Calculations on HgZnSe2 (Pna21) with r2SCAN+rVV10 yield a bulk/shear modulus ratio of 3.06, a longitudinal wave velocity of 3.53 km s⁻¹, a transverse sound velocity of 1.68 km s⁻¹, an average speed of sound of 1.89 km s⁻¹, a ΘD of 192 K and a glass limit of κ_lat of 0.44 W/m·K.